Calculated properties

Compound, Space group, System, Theory, Remark, Result
GeNi3(100) surface, Pmmn, film thickness 8.1 Å, HSE06, -, density of states within about 0.2 eV of the Fermi level 0.459 states/eV per atom
MoTa5(10-10) surface, P-3m1, film thickness 12.0 Å, r2SCAN+SOC, -, calculated band gap 0.0 eV
YAgW2O8, C2/m, "neutral Ag-on-W antisite (4-fold site), 24-atom cell", PBEsol, -, net spin moment of the cell 1 μB; largest spin moment on one atom 0.189 μB
Nb3Ir4Zn, P4/mmm, -, r2SCAN+rVV10, -, density of states within about 0.4 eV of the Fermi level 0.735 states/eV per atom
Cd3Zn4O7, Cm, "neutral Cd vacancy (site 1 of 3), 28-atom cell", PBEsol0, -, calculated gap between filled and empty levels 1.225 eV; net spin moment of the cell 2 μB; largest spin moment on one atom 0.656 μB
Ag2Mg3Rh, -, "film, in (101) orientation,, ~9 Å thick, indexed on the ordered crystal's axes, outermost Ag replaced by Zn", HSE06, -, calculated band gap 0.0 eV
Nb2Te, P4/nmm, "neutral H_i, 24-atom host supercell, Te-rich regime", SevenNet-l3i5 (machine-learned potential), doubtful: it includes the strain energy of another functional's geometry, formation energy -0.3 eV
As2Li9Sb, Immm, -, r2SCAN, -, hole mass (harmonic mean over directions) 0.345 m_e; highest zone-centre vibration of the computed cell 462.0 cm⁻¹; energy of mixing from Li3Sb and Li3As in the Fm-3m structure 8.966 meV/atom
Hf6In5Sb, Cmmm, -, TASK, -, density of states within about 0.4 eV of the Fermi level 0.463 states/eV per atom
ZrAgAl, -, "(100) film, about 11 Å thick, with Cu for the outermost Ag", r2SCAN, -, density of states within about 0.2 eV of the Fermi level 0.714 states/eV per atom
CCr5Ge3, P63/mcm, -, HISS, -, density of states within about 0.4 eV of the Fermi level 0.192 states/eV per atom; spin polarisation near the Fermi level 38.58 %; largest spin moment on one atom 3.717 μB
V2Fe3Si, P63/mmc, "(10-10) surface, 4.0 Å film", PBEsol, -, density of states within about 0.2 eV of the Fermi level 1.157 states/eV per atom; spin polarisation near the Fermi level -26.98 %; largest spin moment on one atom 2.486 μB
Cd2Hg2STe3, P1, "neutral Te vacancy (site 3 of 3), 32-atom cell", HISS, -, calculated widest gap near the Fermi level 1.580 eV; calculated gap between filled and empty levels 1.580 eV
Pt5TiV4(110) surface, P4/mmm, film thickness 7.6 Å, r2SCAN, -, surface energy 2.7 J/m²
AuBa2Sb, P4/mmm, "neutral Sb_i, cell size N_atoms = 32", PBEsol, -, density of states within about 0.4 eV of the Fermi level 0.441 states/eV per atom
CuHgIS(010) surface, Pna21, film thickness 8.3 Å, HISS, doubtful: it includes the strain energy of another functional's geometry, surface energy 0.3 J/m²
Fe2TiZr(110) surface, P4/mmm, film thickness 4.3 Å, PBEsol, -, calculated band gap 0.0 eV
Cd4S4SeZn, Cm, "neutral Se_Cd (site 3 of 4), cell size N_atoms = 30", TPSSh, -, calculated widest gap near the Fermi level 1.679 eV; calculated gap between filled and empty levels 1.679 eV
BaSr(10-10) surface, P-3m1, film thickness 11.0 Å, WC, doubtful: it includes the strain energy of another functional's geometry, surface energy 0.4 J/m²
Pb2SeTe(110) surface, Pmn21, film thickness 12.6 Å, HSE06, -, mean distance to the nearest neighbour 2.960 Å; distance between the film's outermost nuclei 12.19 Å; shortest distance between two atoms 2.738 Å
BrI3LiMnNa, P1, -, PET-OMat-S (machine-learned potential), -, shear modulus (Hill average) 2.32 GPa; Young's modulus (Hill average) 6.26 GPa; highest zone-centre vibration of the computed cell 278.5 cm⁻¹; energy of mixing from NaLiMnI4 and NaLiMnBr4 in the I-4 structure 0.487 meV/atom; Poisson's ratio (Hill average) 0.346; longitudinal speed of sound in a polycrystal 1.760 km/s
pyrite-type GeN2, -, "Cl_Ge, 1 out of 8", HSE06, doubtful: it includes the strain energy of another functional's geometry, substitution energy 9.6 eV
AsC2Hf4Te(11-20) surface, P-6m2, film thickness 3.4 Å, HSE12s, -, density of states within about 0.2 eV of the Fermi level 0.453 states/eV per atom
CaGe2P2, R-3m, "atomically thin sheet, 2 ML", HSE06, doubtful, work function 3.7 eV